Computed values

LiLuOSe [P4/nmm]; r²SCAN; Se-site Vzz: -1.48 ×10²¹ V/m²; selenium electric field gradient (EFG) asymmetry parameter: 0.00
Ni4CuSi [C2/m]; r²SCAN; ħω_p: 5.00 eV; r.m.s. Fermi speed: 4.12 ×10⁵ m/s; ρλ: 8.47 ×10⁻¹⁶ Ω m²; lowest free-carrier plasma energy: 4.66 eV; ωp,max: 5.30 eV; resistivity × MFP along the best axis: 7.32 ×10⁻¹⁶ Ω m²
cesium rubidium strontium bromide Cs2RbSr2Br7 [I4/mmm]; r²SCAN+rVV10; energy separation ΔE to the next valence band: 0.00 eV
rubidium silver manganese chloride RbAg2MnCl6 [P-1]; r²SCAN+U+rVV10; average Bader charge of Rb: 0.89 e; average Bader charge of Ag: 0.73 e; average Bader charge of Mn: 1.46 e; average Bader charge of Cl: -0.64 e
CoAl2O4 (cobalt aluminate) [P3m1]; r²SCAN+U; net magnetization: 0.00 Bohr magnetons per atom
Hf-Ni-Al compound Hf6NiAl2 [P-62m]; r²SCAN; optical dielectric constant (real part, 633 nm): 5.1; imaginary part of the dielectric function at 633 nm: 22
La-Y-Rh-In compound LaYRh4In2 [P-6m2]; r²SCAN; absorptive part of the interband relative permittivity at 3 eV: 11; absorptive part of the interband relative permittivity at 5 eV: 7.8
scheelite-type LiBiMo2O8 [I-4]; HSE; calculated VBM–CBM gap: 3.54 eV
C15H11AsOS2 [Cc]; HSE; calculated VBM–CBM gap: 3.28 eV
Y-Mg-Pd compound YMg9Pd3 [C2/m]; r²SCAN; avg. Bader vol. (Y): 20.4 Å^3; avg. Bader vol. (Mg): 10.2 Å^3; avg. Bader vol. (Pd): 48.9 Å^3
zirconium copper germanide ZrCu2Ge2 [I4/mmm]; r²SCAN (remark: metallic, and in good metals electrons carry most of the heat); ratio of bulk modulus to shear modulus: 3.35; speed of longitudinal sound waves: 4.90 km s⁻¹; transverse wave speed cT: 2.26 km s⁻¹; average acoustic velocity: 2.55 km s⁻¹; Debye temperature: 305 K; κL,min: 0.85 W m⁻¹ K⁻¹
KGa(PO4)F [Pna21]; r²SCAN; occupation n_3p per K atom: 6.0; potassium 3p band centre (filled states only, valence band top at zero): -10.97 eV; occupation n_4s per Ga atom: 0.5; gallium 4s band centre (filled states only, valence band top at zero): -7.16 eV; occupation n_4p per Ga atom: 0.7; gallium 4p band centre (filled states only, valence band top at zero): -5.03 eV